Computed values

zinc-blende GeSi in F-43m, Zr on Si's site, ordered model, neutral, Zr relaxed off the site; r2SCAN; distance of the zirconium atom from its nominal lattice position: 0.89 Å